Calculated properties

At the r2SCAN level, Ag₂BeS₄Si (#82) shows a shallow-acceptor binding energy (hydrogenic effective-mass model) of 225.4 meV, an acceptor Bohr radius of 3.9 Å, a hydrogenic donor ionization energy E_D of 54.8 meV, a donor Bohr radius of 15.6 Å and a static dielectric constant for point-charge screening of 8.4. According to r2SCAN+rVV10, TeY (#194) has a volumetric mass density of 6.13 g/cm3, an E_hull (compound itself excluded from the hull) of 19 meV per atom, an atomisation energy per atom of 4.98 eV atom⁻¹ and a D(E_F) of 0.63 per eV per atom. According to r2SCAN+rVV10, a (1 0 1̄)-oriented surface of AsB₇F₅₆Sn₁₆ (#8) has a specific surface energy of 0.18 J/m2. According to r2SCAN, a (112̄1)-oriented surface of GeHfMn (#189) has a specific surface energy of 1.79 J/m2. At the a learned potential, harmonic, on a structure that the potential relaxed and DFT didn't level, O₉Pb₂V₃ (#9) shows a frequency of the softest zone-centre optic mode with a machine-learning interatomic potential (negative when imaginary) of -16 cm-1, a maximum phonon frequency at Γ from a machine-learned interatomic potential (no NAC) of 979 cm-1, a phonon ω_min over cell-doubling q (ML potential, < 0 if imaginary) of 15 cm-1, a most negative phonon frequency (MLIP, 0 if no imaginary modes) of -16 cm-1 and a maximum phonon frequency (machine-learning potential) of 982 cm-1. According to r2SCAN, MgIrSn (Pnma) has a heat of formation of -0.41 eV atom⁻¹. At the r2SCAN level, O₂RbSc (#194) shows a volumetric mass density of 4.58 g/cm3 and an E_hull (compound itself excluded from the hull) of -24 meV per atom. At the r2SCAN level, AlHf₂N MAX phase shows a volumetric mass density of 10.59 g/cm3, an E_hull (compound itself excluded from the hull) of 33 meV per atom, an atomisation energy per atom of 6.50 eV atom⁻¹ and a D(E_F) of 0.34 per eV per atom.